DFT results

Crystal	System	Method	Ni–N bond distance in the adsorbate [Å]
Ni(Me-amd) adsorbed on Ni/Si-terminated NiSi(010) (axes b < a < c)	Me-amd: N,N'-dimethylacetamidinate	rev-vdW-DF2	2.04